Within DFT-r2SCAN, ordered Zr0.75Ti0.25N (Pm-3m, No. 221) is found to have a Poisson's ratio (Hill average) of 0.244, a longitudinal speed of sound in a polycrystal of 8.465 km/s, a transverse speed of sound in a polycrystal of 4.924 km/s and an elastic Debye temperature of 719.6 K.
Within DFT (LDA), GaAlO3 (Pm-3m, No. 221) (on the lattice of InAlO3) is found to have a Poisson's ratio (Hill average) of 0.319, a longitudinal speed of sound in a polycrystal of 7.046 km/s, a transverse speed of sound in a polycrystal of 3.630 km/s and an elastic Debye temperature of 568.5 K.